DFT results

Task: estimate the r²SCAN ΔSCF on r²SCAN+rVV10 geometries result for an N atom (in C4H13N2Si; bonded to 2 C and Si; one of 2 alike) of the adsorbed product of the step N-H* + SiH(NMe2)3 → N-SiH(NMe2)2* + HNMe2 on NH2- and NH-covered beta-phase Si3N4(0001) (6.0 and 6.0 per nm², respectively) (0.67 nm⁻² coverage) (remark: not checked against measurements; the product may have lower forms).
Answer: N 1s XPS chemical shift vs. gas-phase SiH[N(CH3)2]3 (N bonded to 2 C and Si) -1.09 eV, initial-state N 1s CLS (ref.: N bonded to 2 C and Si in gas-phase TDMAS, SiH(NMe2)3) -0.25 eV and final-state (screening) part of the N 1s shift (relative to N bonded to 2 C and Si in gaseous SiH(NMe2)3) -0.84 eV